Task: estimate the r²SCAN result for O vacancy with added H near the amorphous Al<sub>2</sub>O<sub>3</sub>/amorphous In<sub>3</sub>GaZn<sub>2</sub>O<sub>8</sub> interface (0.6 Å into the a-In<sub>3</sub>GaZn<sub>2</sub>O<sub>8</sub> from interface 2) (remark: one site in one model; a lower structure may be missing; the passivant doesn't stay bonded at the defect; not checked against measurements).
Answer: hydrogen binding energy with respect to interstitial H 5.3 Å into amorphous In<sub>3</sub>GaZn<sub>2</sub>O<sub>8</sub> (positive = bound), Fermi level at the valence-band maximum of amorphous In<sub>3</sub>GaZn<sub>2</sub>O<sub>8</sub> -0.85 eV and H binding energy relative to interstitial H 5.3 Å into a-In<sub>3</sub>GaZn<sub>2</sub>O<sub>8</sub>, positive if bound, E<sub>F</sub> at midgap of a-In<sub>3</sub>GaZn<sub>2</sub>O<sub>8</sub> -0.85 eV